With PBEsol+DMFT, we obtain for Ta2W2MoN5 (P3m1) a calculated band gap E_g of 0.0 eV.

Calculations on BaSrN2Cl (P-1, No. 2) with PET-OMAD-S (machine-learned potential) yield an average volume per atom of 21 Å³/atom.